## WReS3Te (P21/m), sheet, 2 layers
rVV10 results
density of states within about 0.2 eV of the Fermi level: 0.452 states/eV per atom

## TiSbSe2Te2 (Pm, #6)
PBE results
density of states within about 0.2 eV of the Fermi level: 0.376 states/eV per atom

## (10-11) hexagonal close-packed rhodium metal surface, film thickness 10.4 Å
LDA results
density of states within about 0.2 eV of the Fermi level: 1.810 states/eV per atom

## Au (gold), thin film exposing the (111) face, approximately 12 Å thick, with Pt on the outermost Au sites
AM05 results
density of states within about 0.2 eV of the Fermi level: 0.495 states/eV per atom

## Ta2Si (ditantalum silicide) (I4/mcm, #140)
PBE results
density of states within about 0.2 eV of the Fermi level: 0.562 states/eV per atom

## Nb3Mo4 (C2/m), (110) surface, 9.2 Å film
r2SCAN results
density of states within about 0.2 eV of the Fermi level: 0.941 states/eV per atom

## NiAs-type PtSb
vdW-DF-C09 results
density of states within about 0.2 eV of the Fermi level: 0.481 states/eV per atom
mean Fermi velocity: 7.506 10⁵ m/s

## YIn3, thin film exposing the (111) face, approximately 11 Å thick, with Pb on the outermost In sites
PBE results
remark: doubtful
density of states within about 0.2 eV of the Fermi level: 0.472 states/eV per atom

## HfTaNbC3 (P3m1), (11-20) surface, 8.0 Å film
PBEsol results
density of states within about 0.2 eV of the Fermi level: 0.359 states/eV per atom

## BP (boron phosphide), thin film exposing the (10-10) face, approximately 8 Å thick, with Al on the outermost B sites
PBE results
density of states within about 0.2 eV of the Fermi level: 0.275 states/eV per atom

## 6R-CaSi2 (R-3m), (11-20) surface, 3.9 Å film
r²SCAN+rVV10 results
density of states within about 0.2 eV of the Fermi level: 0.443 states/eV per atom

## (100) Pt2Mo-type VNi2 surface (Immm, #71), film thickness 3.7 Å
LDA results
density of states within about 0.2 eV of the Fermi level: 1.556 states/eV per atom

## (111) alpha-tantalum surface, film thickness 6.6 Å
PBE results
density of states within about 0.2 eV of the Fermi level: 1.150 states/eV per atom

## PdNiAu2 (P4/mmm, #123)
PBE results
density of states within about 0.2 eV of the Fermi level: 1.157 states/eV per atom
mean Fermi velocity: 2.865 10⁵ m/s
spin polarisation near the Fermi level: -58.59 %
shear modulus (Hill average): 26.40 GPa
Young's modulus (Hill average): 74.95 GPa
elastic constant C11: 165.4 GPa

## dhcp Co (P63/mmc), (0001) surface, 6.0 Å film
AM05 results
density of states within about 0.2 eV of the Fermi level: 1.186 states/eV per atom
spin polarisation near the Fermi level: -72.42 %
largest spin moment on one atom: 1.630 μB

## TiSi (Cmmm), (100) surface, 10.8 Å film
PBE results
remark: doubtful
density of states within about 0.2 eV of the Fermi level: 0.633 states/eV per atom